Calculated properties

With SevenNet-l3i5 (machine-learned potential), we obtain for PbGeSi (P-3m1) a formation energy of 0.10 eV per atom.

With DFT-PBEsol, we obtain for ScZrTaO6 (P42nm) a V/N of 12.1 Å³/atom.